Calculated properties

r²SCAN run on VMoO5 (space group P4/n, #85), bands: r2scan finished: W (frontier d band) = 1.22 eV, maximum hopping amplitude t_max of the frontier d bands = 0.143 eV, dimensionality of the strong-hopping network = 2, frontier d-level spread = 0.00 eV